α-cristobalite SiO₂(101) terminated by 4.9 non-geminal single silanol groups per nm², reaction O-HfCl3* + MeNH2 → O-HfCl2(NHMe)* + HCl (co-reactant's ligand exchange; following O-H* + HfCl4 → O-HfCl3* + HCl; the grafted Hf is bonded to one O and one OH of the surface), 1.63 nm² supercell by HSE06-D3(BJ)//r²SCAN+rVV10 (remark: r2SCAN+rVV10 missed its lab check on barriers; a lower path may exist; the saddle may be that of another motion) → activation energy from the adsorbed state 1.97 eV, transition-state energy relative to the separated reactants 0.64 eV, E_a,rev (from adsorbed products) 0.10 eV, overall barrier height, largest energy difference between any state and a later, higher one, counting desorption 2.21 eV
isolated neutral Ti–Bi atom pair, lowest electronic state found, head-on collision, vs. center-of-mass energy by scalar-relativistic ωB97M-V (remark: not checked against measurements) → distance of closest approach r_0 at E = 300 eV 0.903 angstrom, distance of closest approach r_0 at E = 1000 eV 0.655 angstrom, distance of closest approach r_0 at E = 3000 eV 0.466 angstrom
gas-phase reaction InH2(hmds) → InH + SiMe3(NHSiMe3), hmds: bis(trimethylsilyl)amido by CCSD(T)//PBE0-D3(BJ) (remark: not checked against measurements) → reaction enthalpy change, ΔH_rxn (298 K) 28.1 kJ mol⁻¹
clean Ge(001)-(2×1) apart from the reaction site, reaction GeH2* → Ge* + H2(g) (elimination from an adsorbed fragment; the group's H leaves with one of its own H atoms) bridging neighbouring atoms of two dimers in one row (Ge and Ge), 2.56 nm² supercell by transition-state theory on RPBE//r²SCAN+rVV10 (remark: not checked against measurements; a higher saddle may lie on the way; other bonds change too; the surface rearranged as it relaxed) → log10 of the rate coefficient for crossing the barrier, in s⁻¹, at 300 °C 3.1, log10 of the rate coefficient for crossing the barrier, in s⁻¹, at 400 °C 4.7, log10 of the rate coefficient for crossing the barrier, in s⁻¹, at 500 °C 5.8
monoclinic (P21/c) ZrO2 with Nd on 12.5% of the cation sites and compensating vacancies on 3.12% of the O sites, stress-free, one quasi-random Zr28Nd4O62 cell by HSE06 on r²SCAN+rVV10 geometries (remark: not checked against measurements; 4f levels left out) → calculated band-gap energy (counting any defect levels) 5.1 eV
amorphous Ga2O3, Ga atom (with a share of the trapped electrons; neighbours O at 1.96, 1.98, 2.01 and 2.16 Å; nearest metal Ga at 2.49 Å; 2.76 Å from the defect) at interstitial H (charge -1; as a hydroxyl; nearest metals Ga at 2.6 Å, Ga at 2.6 Å, Ga at 2.8 Å, Ga at 2.8 Å and Ga at 2.9 Å) by r2SCAN meta-GGA (remark: not checked against measurements; a learned potential made the glass; metals trap two of the electrons, and in HSE06 such forms are almost never as stable as charge +1; without the cell's charged background, about 0.2 eV higher per unit of positive charge; with the core hole its sign may differ) → ΔE_B(Ga 1s, initial state) with respect to the pristine-film Ga average 0.05 eV, Ga 1s binding energy shift in the initial-state approximation, relative to the same atom without the defect -0.22 eV
3C-carborundum (F4̄3m), platinum at an interstitial site (Ptᵢ), at the energy minimum of the migration path by r2SCAN meta-GGA (remark: not checked against measurements) → lowest principal value of the force dipole tensor at defect charge q = 0 (positive when it dilates the crystal) 19.8 eV, intermediate eigenvalue of the elastic dipole tensor in charge state 0 (positive for lattice expansion) 26.7 eV, elastic dipole tensor, max. principal value (q = 0, > 0 for expansion) 45.4 eV
aqueous acid–base equilibrium [Ta(O₂)(OH)₃(H₂O)₂] ⇌ H⁺ + [Ta(O₂)(OH)₄(H₂O)]⁻, ligand, in any protonation state: peroxide by r²SCAN-D4/SMD//B3LYP-D4 with no outer waters and a literature proton hydration energy (remark: the same calculation in ωB97M-V/SMD missed its lab check; the method's mean absolute error on like measurements is 4.0 log units) → −log₁₀ K_a (T = 25 °C) 7.0
gas-phase dissociation HtBu-amd⁺ → (CH3)2CNC(CH3)NHC(CH3)3 + CH3⁺, parent molecule: N,N'-di-tert-butylacetamidine by ωB97M-V//ωB97X-D3(BJ) (remark: not checked against measurements) → ΔE of dissociation at 0 K 5.53 eV
amorphous gallium-zinc oxide (2:1 Ga:Zn), O atom (bonded to 3 Ga and 1 Zn; 2.40 Å from the defect) at an O vacancy holding one H (charge -1; as H on metal; the missing O was bonded to 2 Ga and 2 Zn; nearest metals Ga at 1.1 Å, Ga at 1.7 Å, Zn at 2.5 Å, Ga at 3.2 Å and Zn at 3.4 Å) by r2SCAN meta-GGA (remark: not checked against measurements; a learned potential made the glass; metals trap two of the electrons, and in HSE06 such forms are almost never as stable as charge +1; includes a lasting rearrangement of the glass; without the cell's charged background, about 0.2 eV higher per unit of positive charge; with the core hole its sign may differ) → ΔE_B(O 1s, initial state) with respect to the pristine-film O average 0.03 eV, O 1s binding energy shift in the initial-state approximation, relative to the same atom without the defect 0.51 eV
GaAs (F-43m), C on As's site at the coherent twin boundary on (111), a rotation twin, charge -1 by r²SCAN (VASP) → QTAIM charge of C in the site adjacent to the fault plane -1.3 e, minimum C–Ga separation for the site nearest the fault plane 2.050 angstrom, off-center displacement of C at the site closest to the fault plane 0.00 angstrom, Q_Bader(C), far from the fault -1.3 e, shortest C–Ga bond length far from the fault 2.050 angstrom, off-center displacement of C far from the fault 0.00 angstrom
β-Si₃N₄(0001) surface with 6.0 OH groups and 6.0 NH groups per nm², etch step (*N)2(*NH)Si(OH) + HF(g) → (*N)2SiF(OH)···*NH2 (HF adding across the Si-N back bond (to *NH)), cell area 1.50 nm² by r²SCAN+rVV10 (remark: one edge is a state of the slab's back; the surface is metastable, as it has a lower form) → E_HOMO (slab, before reaction, vs. vacuum) -6.62 eV, pre-reaction lowest unoccupied energy level of the slab with respect to vacuum -1.99 eV
the gas-phase reaction Zn(OH)2 → Zn(OH) + OH by r²SCAN-D4//PBE0-D3(BJ) (remark: not checked against measurements) → enthalpy of bond dissociation at 298 K 399.8 kJ mol⁻¹
InGaZnO₄ (indium gallium zinc oxide) (P2/m), zirconium replacing gallium (ZrGa), Ga and Zn ordered in rows, charge +1, atom: O with 1 Ga at 1.89 Å, 2 Zn at 2.03 to 2.04 Å and 1 Zr at 2.21 Å, 2.2 Å from the defect by HSE06 ΔSCF on r²SCAN geometries (remark: such values missed their lab check) → O 1s BE shift referenced to the same crystallographic site in the pristine host 0.79 eV, O 1s XPS chemical shift vs. the mean of all oxygen sites in the defect-free crystal 0.86 eV
hydroxyl-terminated monoclinic HfO₂(1̄11) with 2.3 terminal and 2.3 bridged OH per nm², band of the S-C stretch of CH2 bonded to C and S (mixed with the rock of CH3 bonded to C; skeletal bend at Hf bonded to six O and S; one mode per cell) at the reacting site after the step OH* + EtSH → SEt* + H2O, 1.3 nm² surface cell by rev-vdW-DF2 (remark: such values missed their lab check in r2SCAN+rVV10; the product may have lower forms) → harmonic wavenumber 642 1/cm
rutile TiO₂ with 1 Ti replaced by Zr in a supercell of 8 formula units, film orientation: (001), biaxial strain: -2%, SG: C2/m by HSE06 on r²SCAN+rVV10 geometries (remark: not checked against measurements) → calculated band-gap energy 3.6 eV
Ru (ruthenium metal) (P6₃/mmc), relaxed [0001] tensile loading at a fixed hydrostatic pressure of 8 GPa, with the pressurized crystal as the stress and strain reference by RPBE (remark: past the first instability in r2SCAN) → true tensile stress at 25% strain 51.5 GPa
PtAl2 (Fm-3m), off-center N on Pt's site by DFT (PBEsol) (remark: not checked against measurements) → formation energy relative to the most stable N site in the extreme Pt-rich limit, where a native defect has zero formation energy 0.00 eV, formation energy relative to the most stable N site in the extreme Al-rich limit, where a native defect has zero formation energy 0.00 eV, E_f − E_f,min for N sites at mid-range chemical potentials 0.00 eV
rutile tantalum(IV) oxide (P4₂/mnm), r²SCAN geometry by r²SCAN + Boltzmann transport with a constant relaxation time (remark: this method missed its lab check on Hall coefficients for a constant mean free path; the lattice has imaginary phonons at 295 K in one or more functionals; so anisotropic that a polycrystal's value can lie far from the mean) → low-field Hall coefficient R_0 for H ∥ a at T = 295 K -1.70 ×10⁻¹⁰ m³/C, ordinary weak-field Hall coefficient at 295 K with the field along the c axis (negative for electron-like carriers) -4.06 ×10⁻¹⁰ m³/C, low-field ordinary Hall constant at 295 K, averaged over field directions (positive if hole-like) -2.48 ×10⁻¹⁰ m³/C
AlN (aluminium nitride) (P6₃mc), ordered substitutional alloy with Ga occupying 1/8 of the Al sites, wurtzite-type, uncharged Al₇GaN₈ cell in space group P3m1, [0001] tensile loading with all other stresses relaxed to zero by RPBE (remark: not checked against measurements; earlier instabilities weren't tested) → ideal tensile strength σ_ideal at the first Cauchy stress maximum 33.9 GPa, engineering strain at the peak of the tensile stress–strain curve 15 %, relative change in theoretical tensile strength σ_th vs. the pure host -4.7 %
freestanding (001)-oriented ZrO₂ thin film 8 cation layers thick, cut from the ferroelectric orthorhombic Pca2_1 phase, c-axis polarization, per 27 Å² cell: 1 extra F⁻ on the positive side, 1 F in place of O on the negative side by r²SCAN+rVV10 (remark: not checked against measurements) → surface energy (mean of both faces, relative to the crystal and free HF and H2O at 0 K) 1.2 J/m2, E_form referenced to monoclinic P21/c bulk and free molecular HF and H₂O at 0 K 284.0 meV per cation, E(parent bulk) − E(monoclinic P21/c bulk) 34.8 meV per cation, vacuum-level shift on going from the negatively to the positively polarised face -0.94 eV
e + ZrBr₄ → Br + ZrBr₃+ + 2e (dissociative ionization, gas phase) by B2GP-PLYP-D3(BJ)//ωB97X-D3(BJ) (remark: not checked against measurements) → thermodynamic energy threshold E_thr at 0 K 11.92 eV
MgF₂(110) slab, reaction Mg* + 2 F* + CH3OH(g) → Mg vacancy + MgF(OCH3)(g) + HF(g) at a top Mg atom (originally bonded to 5 F), 1.58 nm² supercell by ωB97M-V//r²SCAN+rVV10 (remark: r2SCAN+rVV10 missed its lab check on which materials etch) → net reaction energy per atom removed 6.61 eV
Ge (Fd-3m) with B on 0.781% of the Ge sites (3.4×10²⁰ cm⁻³), periodic array of neutral dopants, at the undoped r2SCAN lattice, no spin-orbit coupling, conduction band edge taken at L by r2SCAN meta-GGA (remark: not checked against measurements) → relative band velocity at E_F (doped/undoped, with the dopant-array band-folding correction) 0.99, unfolded-band spectral weight at k_F 99 %, proportion of the band's wavefunction weight on B sites at E = E_F 0.7 %, band weight on replaced host atom (undoped, at FS) 0.8 %
diamond cubic elemental silicon (Fd3̄m), substitutional antimony impurity neighboring a lattice vacancy (SbSi–VSi), charge 0, spin 1/2, about Cs symmetry, nucleus: Si with 3 Si at 2.34 to 2.35 Å and 1 Sb at 2.59 Å, 6.02 Å from the atom with the most spin by PBEsol on HSE06 geometries (remark: the ground state is unsure) → ∫(ρ↑ − ρ↓) dV over the atom's Voronoi cell 0.036 electrons
reaction ReF₂(g) + e⁻ → ReF⁺(g) + F⁻(g) + e⁻ by r²SCAN-D4//ωB97X-D3(BJ) (remark: not checked against measurements) → thermodynamic energy threshold E_thr at 0 K 10.35 eV
polar orthorhombic (Pca21) HfO₂ with Y on 3.12% of the cation sites and Nb on 3.12% of the cation sites, zero external stress, single Hf₃₀YNbO₆₄ SQS cell, lowest-lying free (unconstrained) switching path found, 32-f.u. cell by r²SCAN+rVV10 (remark: not checked against measurements) → ferroelectric switching barrier 58.0 meV per formula unit
short-circuited Cr(001)/BaTiO₃(001)/Cr(001) capacitor with a tetragonal P4mm film, 16 cation planes thick, ending in TiO2 below and BaO above, bcc Cr strained to fit the film, single domain, polarized away from the top interface by HSE06 band edges on the r²SCAN+rVV10 line-up (remark: this method missed its lab check; an interface reacted; carriers spilled into the film in r2SCAN+rVV10, so barriers and fields reflect a pinned band edge, not the interface) → electron barrier height for polarization directed away from the interface -0.05 eV, Schottky barrier for electrons Φ_Bn (P toward the contact) 0.40 eV, p-type SBH (polarization away from the interface) 3.39 eV, p-type Schottky barrier with polarisation pointing towards the interface 2.94 eV
Ir (Fm-3m), interstitial He, most stable site, He next to 4 Ir by r2SCAN meta-GGA → nearest He–Ir separation 1.75 angstrom, He offset from the nearest ideal Ir position 1.51 angstrom
the gas-phase reaction MoBr4 → MoBr3 + Br by CCSD(T)//PBE0-D3(BJ) (remark: not checked against measurements) → molar enthalpy of reaction at 298 K 270.9 kJ mol⁻¹
gas-phase ion-pair formation e⁻ + ZrMe → Zr⁺ + CH3⁻ + e⁻ by r²SCAN-D4//ωB97X-D3(BJ) (remark: not checked against measurements; a ground state's spin is unsure; an atom's spin-orbit lowering may be too small) → thermodynamic energy threshold E_thr at 0 K 9.14 eV
reaction TiI₂⁺(g) → TiI(g) + I⁺(g) by ωB97M-V//ωB97X-D3(BJ) (remark: not checked against measurements; includes a large, rough spin-orbit shift) → ΔE of dissociation at 0 K 5.79 eV